DFT results

(112̄0) ordered MgTe₀.₂₅Se₀.₇₅ surface [R3m, rhombohedral], 6.5 Å thick film by HSE06 → electron affinity 3.11 eV
(1 1 0) zinc-blende Si₀.₅Ge₀.₅ surface [F4̄3m, cubic], 4.0 Å film with H-terminated surfaces by LDA → electron affinity 3.08 eV
(112̄0) 15R-zinc(II) sulfide surface [R3m, rhombohedral], 3.8 Å thick film by PBE → electron affinity 3.24 eV [experiment: ZnS (phase not stated): electron affinity 3.9 eV (300 K)]
ZrSiN2O [Cc], (010) surface, 11.5 Å film by PBE → electron affinity 3.51 eV
(0 1 0) ordered In₀.₅Ga₀.₅N surface [Pmc2₁, orthorhombic], 17.5 Å thick film by LDA → electron affinity 4.95 eV
Li2PtF6 [P42/mnm], (001) surface, 13.7 Å film by PBEsol → electron affinity 4.61 eV
(112̄0) ordered Cd₀.₈Hg₀.₂Te surface [R3m, rhombohedral], 9.2 Å thick film by PBEsol → electron affinity 4.00 eV
3R-MoSSe [R3m, rhombohedral], 2D slab, 3-layer slab by HSE06@PBE (remark: doubtful) → electron affinity 5.32 eV
SbBiSeTe2 [R3m], sheet, 1 layer by PBE+D3(BJ) (remark: doubtful) → electron affinity 4.34 eV
Ga₂Al₂P₃Cl₃, (100)-cut slab, thickness: approx. 10 Å, indexing: ordered cell by PBE → electron affinity 4.17 eV
Y2ScAlN4 [R-3m], (11-20) surface, 8.2 Å film by PBE → electron affinity 2.53 eV
beta-gallium monosulfide, 2D slab, number of layers: 1 by PBE+D3(BJ) → electron affinity 3.70 eV
vanadium tribromide [R3̄, rhombohedral], 2D slab, 2-layer slab by HSE06 → electron affinity 5.03 eV
Al2PSb [Cm], (010) surface, 6.2 Å film by LDA → electron affinity 5.11 eV
rock-salt LiCl [Fm-3m], (001) surface, 10.2 Å film by PBEsol → electron affinity 1.16 eV
SnBiSbS4, neutral Bi-on-Sb antisite in a sheet, 28-atom cell by r2SCAN (remark: doubtful) → electron affinity 5.08 eV
ZrSnN₂Cl₂, 2D slab by LAK → electron affinity 5.36 eV
ZrTiSeS₅, 2D slab by HSEsol (remark: doubtful) → electron affinity 4.85 eV
Al2PAs [R3m], (11-20) surface, 9.9 Å film by revTPSS → electron affinity 4.71 eV
(101̄1) corundum-type indium sesquioxide surface [R3̄c, rhombohedral], 9.2 Å thick film by AM05 → electron affinity 5.48 eV [experiment: In2O3 (Ia-3): electron affinity 4.5 eV]
(1 0 0) ordered GaAs₀.₂Sb₀.₈ surface [I4̄, tetragonal], 9.5 Å thick film by PBEsol → electron affinity 4.12 eV
RbInTe2 [I4/mcm], (101) surface, 8.5 Å film by HSE06@PBE → electron affinity 2.96 eV
Bi2BrCl5, sheet by HSE06@PBE (remark: doubtful) → electron affinity 3.91 eV
(0001) A-lanthanum(III) oxide surface, 18.1 Å thick film by WC → electron affinity 1.49 eV [experiment: La2O3 (P-3m1): electron affinity 1.9 eV]